Crystal, Symmetry, System, Method, HSE06 ionization potential of the most stable surface [eV], EA (HSE06) [eV]
Au3Rb3Sb2, #166, (0001)-oriented surface, "HSE06, with the vacuum from r²SCAN+rVV10", 3.10, 1.55